{"compound": "amorphous indium gallium oxide with an atomic In:Ga ratio of 1:1", "system": "In atom (bonded to 5 O at 2.07 to 2.18 Å), melt-quench model no. 7, without defects", "method": "r²SCAN with semicore states", "remark": "such values missed their lab check, which had only other elements; a learned potential made the glass", "¹¹⁵In NQCC (C_Q) [MHz]": 241}
{"compound": "F_i point defect near the interface of a-HfO₂ on a-InGaZn₄O₇", "system": "distance 0.4 Å into a-InGaZn₄O₇ from interface 2, bonding: 2 Hf (charge +1), 1 Hf (charge -1), EF = VBM of a-InGaZn₄O₇, referenced to F₂ molecules", "method": "DFT-r2SCAN", "remark": "one site in one model; includes a wider rearrangement of the stack; the defect moves or rebonds away from this site; not converged with the cell's size; not checked against measurements", "E_form(q = 0) [eV]": -1.10}
{"compound": "gas-phase abstraction TaH3Cp2 + NH2 → TaH2Cp2 + NH3", "method": "ωB97M-V//ωB97X-D3(BJ)", "remark": "this method missed its lab check on transition metals' reaction enthalpies; strong spin-orbit coupling is left out", "298 K reaction enthalpy [kJ mol⁻¹]": -188.1, "Gibbs free energy change for the reaction at 100 °C and 1 bar [kJ mol⁻¹]": -190.0, "Gibbs free energy change for the reaction at 200 °C and 1 bar [kJ mol⁻¹]": -190.3, "Gibbs free energy change for the reaction at 300 °C and 1 bar [kJ mol⁻¹]": -190.5, "Gibbs free energy change for the reaction at 400 °C and 1 bar [kJ mol⁻¹]": -190.6}
{"compound": "added Zr atom in a-TiSi", "system": "largest-void insertion with ionic relaxation, mean of the per-site values", "method": "DFT-r2SCAN", "remark": "a learned potential made the glass", "Bader partial charge of zirconium at the transition state of the lowest-activation-energy hop [e]": 1.06, "Bader volume of Zr at the saddle point of the lowest-barrier hop [Å^3]": 15.5, "local moment on the Zr atom at the top of the lowest migration barrier [μ_B]": 0, "nearest-neighbour distance of Zr at the saddle point of the lowest-barrier hop [Å]": 2.54}
{"compound": "2H-MoS2", "space_group": "P63/mmc", "system": "C on S's site next to a vacancy of S, 2H polytype, at the measured lattice, charge -1, Cs but nearly C3v symmetry, local vibrational mode: the 2nd highest of 3", "method": "DFT-r2SCAN", "fractional contribution of the defect's carbon atom to the kinetic energy of the mode": 0.93, "fractional contribution to the mode kinetic energy from a Mo neighbour 1.96 Å away from the C of the defect": 0.05, "tilt of the defect C atom's oscillation direction away from the c-axis [deg]": 87}
{"compound": "(101) face of alpha-cristobalite SiO₂ carrying 4.9 hydroxyls per square nanometre as single silanols", "system": "W atom (in C10H24N3O3W; bonded to 3 N, and to O of the surface) of the adsorbed product of the step O-W(NtBu)2(NMe2)* + O3 → O-W(NtBu)2(NMeCH2-OOOH)* (earlier: W(NtBu)2(NMe2)2 binds at O-H and loses NMe2 as HNMe2), adsorbed at a surface density of 0.61 × 10¹⁴ per cm²", "method": "HSE06 ΔSCF on r²SCAN+rVV10 geometries", "remark": "not checked against measurements; the product may have lower forms; less sure for a transition metal in a compound", "core-level W 4f7/2 binding-energy shift (relative to W bonded to 4 N in gaseous W(NtBu)2(NMe2)2) [eV]": 1.20}
{"compound": "pristine β-Si₃N₄(0001)", "system": "band of the antisymmetric Si-N stretch of N bonded to three Si (mixed with the skeletal bend at Si bonded to four N; the lower in wavenumber of 2 such; one mode per cell) at the reacting site after the step SiMe3(NMe2) → SiMe3* + NMe2*, 1.5 nm² supercell", "method": "r²SCAN+rVV10", "remark": "such values missed their lab check in r2SCAN+rVV10; the product may have lower forms", "ν̃_harm [cm-1]": 866, "harmonic wavenumber with deuterium substituted for hydrogen [cm-1]": 861}
{"compound": "anatase TiO₂", "space_group": "I4₁/amd, no. 141", "system": "defect pair of interstitial H and Al incorporated on the Ti sublattice, charge +1, spin 1/2, about Cs symmetry, nucleus: Ti with 6 O at 1.87 to 2.35 Å, 2.35 Å from the atom with the most spin", "method": "PBEsol on HSE06 geometries", "remark": "a lower, rearranged state exists", "⁴⁷Ti isotropic hyperfine coupling constant [MHz]": 1.26, "axial component of the ⁴⁷Ti hyperfine tensor, (A∥ − a_iso)/2 [MHz]": -0.03, "CQ(⁴⁷Ti) [MHz]": 28.7, "local spin population from Voronoi analysis [electrons]": -0.009}
{"compound": "amorphous indium gallium oxide with an atomic In:Ga ratio of 1:5", "system": "In atom (bonded to 6 O; 2.56 Å from the defect) at interstitial H (charge +1; as a hydroxyl; nearest metals Ga at 2.2 Å, Ga at 2.5 Å, In at 2.6 Å, Ga at 2.8 Å and Ga at 3.0 Å)", "method": "LAK on r²SCAN geometries", "remark": "such values missed their lab check, which had only other elements; a learned potential made the glass", "¹¹⁵In NQCC (C_Q) [MHz]": 65}
{"compound": "baddeleyite (ZrO₂)", "system": "C incorporated on the O sublattice, O site with 3 Zr ligands, mean bond length 2.09 Å, net spin moment 2 μB when the charge is +2 and 1 μB when it is +1, metastable geometry at charge +1", "method": "DD-r²SCAN", "remark": "one charge is never the lowest (negative U); the spin is unsure; such barriers missed their lab check, and real ones can be far lower", "Marcus barrier for electron capture in charge state +2 [eV]": 0.52}
{"compound": "SrF2(111)", "system": "reaction SrI* + F* → Sr vacancy + SrFI(g) at a top Sr atom (originally bonded to 7 F), 1.29 nm² cell", "method": "rev-vdW-DF2//r²SCAN+rVV10", "remark": "not checked against measurements", "desorption energy (E_des) of the etch product [eV]": 6.01}
{"compound": "beta-Ga₂O₃", "space_group": "C2/m, no. 12", "system": "defect pair of Zn incorporated on the Ga sublattice and F incorporated on the O sublattice, charge +1, spin 1/2, on the Ga site with 4 O at a mean 1.84 Å and the O site with 3 Ga at a mean 1.91 Å, about C1 symmetry, nucleus: Ga with 6 O at 1.92 to 2.07 Å, 2.03 Å from the atom with the most spin", "method": "PBEsol on HSE06 geometries", "remark": "the sign means little, as η is near 1", "⁶⁹Ga quadrupole coupling constant [MHz]": 9.78}
{"compound": "volume diffusion of zinc in copper", "method": "DFT-r2SCAN", "remark": "this method missed its lab check", "Em(Zn_Cu–V_Cu) [eV]": 0.81}
{"compound": "wurtzite GaN", "space_group": "P6₃mc, no. 186", "system": "defect pair of interstitial Li and Fe incorporated on the Ga sublattice, charge 0, spin 2, about Cs symmetry, nucleus: Ga with 4 N at 1.91 to 1.96 Å, 3.06 Å from the atom with the most spin, mean of 2 alike", "method": "PBEsol on HSE06 geometries", "remark": "the isotropic part lacks core polarization", "⁶⁹Ga isotropic hyperfine coupling [MHz]": 12.6, "Ga-69 dipolar hyperfine constant A_dip (A∥ = A_iso + 2A_dip) [MHz]": 0.90}
{"compound": "4H-SiC", "space_group": "P63mc", "system": "Ti on Si's site next to interstitial H, 4H polytype, charge 0, spin 1/2, on the quasi-cubic site of Si, about Cs symmetry, nucleus: Si with 4 C at 1.83 to 1.90 Å, 3.16 Å from the atom with the most spin, mean of 2 alike", "method": "DFT-HSE06", "remark": "this charge is never the stable one", "local spin population from Voronoi analysis [electrons]": 0.004, "atomic s spin population ρs (PAW sphere) [electrons]": 0.001, "p-orbital spin population in the atom's PAW sphere [electrons]": 0.002}
{"compound": "o-HfO₂", "space_group": "Pca2₁, no. 29", "system": "defect pair of N incorporated on the O sublattice and C incorporated on the O sublattice, lowest formation energy configuration for each q", "method": "DD-r²SCAN", "remark": "not checked against measurements", "defect relaxation volume for q = 0 [Å^3]": 3.0}
{"compound": "amorphous InGaZnO_x (In/Ga/Zn molar ratio 2/1/1)", "system": "Ga atom (bonded to 5 O; to 4 O without the defect; 3.76 Å from the defect) at an O vacancy with one H 2.9 Å away (charge -1; as H on metal; the missing O was bonded to 2 In, 1 Ga and 1 Zn; the metals nearest to the vacant site are Ga at 1.6 Å, In at 1.9 Å, Zn at 2.3 Å, In at 2.3 Å and Zn at 3.0 Å)", "method": "DFT-r2SCAN", "remark": "such values missed their lab check; a learned potential made the glass; it may ionize in a larger cell; metals trap two of the electrons, and in HSE06 such forms are almost never as stable as charge +1", "NQCC C_Q for Ga-71 [MHz]": 12.2, "EFG tensor asymmetry": 0.82}
{"compound": "amorphous Al2O3 with 7.2 OH per nm²", "system": "C atom (bonded to 3 H and C; one of 6 alike) of intact adsorbed 2,2,6,6-tetramethyl-3,5-heptanedione (enol), coverage 0.45 per nm²", "method": "PBEsol ΔSCF on r²SCAN+rVV10 geometries", "remark": "not checked against measurements; one small patch, and a learned potential made the glass; the surface is metastable, as it has a lower form", "core-level C 1s binding-energy shift (relative to C bonded to 3 H and C in gaseous Hthd, a mean over 6 such atoms) [eV]": -0.35}
{"compound": "AgCl(100)", "system": "reaction Ag* + Cl* + HBr(g) → AgBr* + HCl(g) at a top Ag atom (originally bonded to 4 Cl), surface unit cell of 1.81 nm²", "method": "r²SCAN+rVV10", "remark": "not checked against measurements; the whole slab distorted, so it may not be the real surface", "reaction energy of ligand uptake [eV]": -0.34}
{"compound": "reaction Ni(CH3C(O)CHC(CH2)O)(acac)* → Ni(acac)* + CH3C(O)CHC(CH2)O* on Si-terminated NiSi2(111)", "system": "acac: acetylacetonate", "method": "optB88-vdW//rev-vdW-DF2", "remark": "the same calculation in rev-vdW-DF2 missed its lab check; the barrier may be far too high, as the path may not begin at the reactant's lowest pose", "activation barrier relative to the adsorbed reactant [eV]": 0.51}
{"compound": "the reaction RhH(CO)4* → Rh(CO)4* + H* on Rh(111) precovered with 6.0 CO per nm²", "system": "1.01 nm² cell", "method": "harmonic transition-state theory on optB88-vdW//rev-vdW-DF2", "remark": "the same calculation in rev-vdW-DF2 missed its lab check on clean surfaces' barriers; the layer rearranges into a higher form than its reference, and a lower one may exist; any barrier to entering the layer is left out", "common logarithm of the reaction probability per surface collision from the gas phase at 300 °C, layer blocking not included": 0.0}
{"compound": "interstitial H near the GeO₂/Ge(001) interface", "system": "d = 0.3 Å from interface 2 into a-GeO₂, bonding: 1 O (q = +1), 1 Ge (q = -1)", "method": "TASK", "remark": "one site in one model; one charge is only metastable; its rebonding leaves an atom further out short of a bond; the same calculation in HSE06 missed its lab check", "E(+1/0) − EV, with EV of Ge [eV]": 1.27, "E(+1/-1) − EV, with EV of Ge [eV]": 0.82}
{"compound": "Mo", "space_group": "Im-3m, no. 229", "system": "free-standing (111) slab, 1.18 nm thick,, 13-atomic-layer slab, ordered Cl adsorption on the top side at a coverage of 5.8 × 10¹⁴ atoms/cm²", "method": "PBEsol on rescaled r²SCAN geometries", "electronic density of states D(EF) per atom of the conducting material [states/(eV atom)]": 0.647}
{"compound": "N diffusion along the (10-13)[1-210] symmetric tilt grain boundary in hcp Ru", "method": "RPBE", "remark": "the same calculation in r2SCAN missed its lab check", "E(substitutional N) − E(most stable N state there) [eV]": 1.40, "relative energy of interstitial N, referenced to the most stable N state there [eV]": 0.00}
{"compound": "amorphous gallium zinc oxide with an atomic Ga:Zn ratio of 2:1", "system": "Zn atom (bonded to 5 O; to 4 O without the defect; 2.40 Å from the defect) at interstitial H (charge +1; as a hydroxyl; nearest metals Ga at 2.3 Å, Zn at 2.4 Å, Ga at 2.5 Å, Ga at 2.5 Å and Zn at 2.6 Å)", "method": "DFT-r2SCAN", "remark": "not checked against measurements; a learned potential made the glass; without the cell's charged background, about 0.2 eV higher per unit of positive charge; with the core hole its sign may differ", "initial-state Zn 1s binding energy relative to the average for zinc in the defect-free film [eV]": -0.01, "Zn 1s binding energy shift without final-state effects, relative to the same atom in the absence of the defect [eV]": 0.57}
{"compound": "SiMe3(NMe2) adsorbed on AlN(10-10), with one OH on each top Al and one H on each top N", "system": "undissociated, 1.08 molecules/nm²", "method": "r²SCAN+rVV10", "remark": "the surface is metastable, as it has a lower form", "shortest H-bond distance r(H···N), surface O-H donor [Å]": 1.84, "maximum adsorption-induced Si–N bond length change [Å]": 0.021, "maximum adsorption-induced C–N bond length change [Å]": 0.013}
{"compound": "6-layer stack of BN in Ab Ca Ab Bc Ab Bc stacking", "system": "stacking order: bottom → top, anions: uppercase", "method": "rev-vdW-DF2 with spin-orbit coupling", "remark": "not checked against measurements", "VBM relative to the vacuum level above (at 0.98 of the way from Γ to K) [eV]": -5.810, "VBM weight on layer 1 from the bottom [%]": 5, "VBM weight on layer 2 from the bottom [%]": 93, "VBM weight on layer 3 from the bottom [%]": 2, "VBM weight on layer 4 from the bottom [%]": 0.00, "VBM weight on layer 5 from the bottom [%]": 0.00}
{"compound": "bare Ge(100), with buckled dimers (p(2×2))", "system": "surface Ge atom (bonded to H and 3 Ge; 0.7 Å below the adsorbate-free surface's top heavy atom) beside intact adsorbed SiHMe3, coverage 0.78 per nm²", "method": "r²SCAN ΔSCF on r²SCAN+rVV10 geometries", "remark": "its lab check passed, but had no case like this; a 3p hole stands in for the 3d one", "Ge 3d5/2 core ionization energy (relative to the vacuum level of the surface with no adsorbate, calibrated using one experimental peak) [eV]": 34.16, "XPS chemical shift of Ge 3d5/2 from the substrate component [eV]": 0.36, "Ge 3d5/2 initial-state shift vs. the substrate line [eV]": 0.31, "final-state contribution to the Ge 3d5/2 core-level shift relative to the substrate peak [eV]": 0.05}
{"compound": "SiO₂/4H-SiC(1-100)", "system": "Si atom (bonded to 3 C at 1.84 to 1.88 Å; 2.1 Å from the defect's centre; 1.7 Å into the 4H-SiC from the interface) at a C vacancy (charge +2; 3.7 Å into the 4H-SiC from the interface) in a stack", "method": "DFT-HSE06", "remark": "one small model of the interface", "q_IAO(Si) in the ground state [e]": 0.96}
{"compound": "CoCp2 adsorbed on bare W(110)", "system": "undissociated, 0.88 molecules/nm²", "method": "r²SCAN+rVV10", "remark": "partly dissociated, with a bond stretched by over 18%", "Q_Bader(adsorbate), net [e]": -2.31, "unsigned net spin moment of the adsorbate by Hirshfeld population analysis [μ_B]": 1.07}
{"compound": "Zr–O bond cleavage in Zr(OH)F₂-OZr(OH)₃ (a cluster model of ZrO₂) by H₂O₂ in aqueous solution with the reagent's O–O bond left intact", "system": "pathway with the entering group first bound to the metal, at 1 M etchant with 3 more explicit waters", "method": "PBE0-D3(BJ)/SMD//B3LYP-D4", "remark": "this method missed its lab check; includes the metal's uptake of water; the metal may hold too few waters; forms with a further bridge, which can be much lower, were left out", "ΔG(separated reactants → reactant complex) at 25 °C [kJ mol⁻¹]": -63.7, "G_rel of the 1st TS (forming Zr–O bond, 25 °C, zero at separated reactants) [kJ mol⁻¹]": -41.8, "Gibbs free energy of the first intermediate (bond intact, new non-water ligand on the metal) relative to the separated reactants at 25 °C [kJ mol⁻¹]": -65.0, "relative Gibbs energy ΔG of INT2 (bond uncleaved, incoming non-water group bound to the metal, 25 °C, separated reactants as zero) [kJ mol⁻¹]": -81.9, "free energy at 25 °C of the third activated complex (2 hydrogen transfers) with the separated reactants taken as zero [kJ mol⁻¹]": -42.6, "G(INT3) − G(separated reactants) at 25 °C with the bond intact and a new non-water group bound to the metal [kJ mol⁻¹]": -96.9}
{"compound": "aqueous [Sr(C2H3O2)(OH)(H2O)6]", "system": "distorted capped square antiprismatic, singlet, ligand bound by 2 carboxyl O; ligand, in any protonation state: acetate", "method": "B3LYP-D4/C-PCM with no outer waters", "minimum Sr–O_carboxyl bond distance [Å]": 2.611, "Sr–O(ligand carboxyl) bond length (max.) [Å]": 2.618, "shortest strontium–water bond length [Å]": 2.606, "longest Sr–O(H2O) bond [Å]": 2.702, "bond length R(Sr–OH) [Å]": 3.210}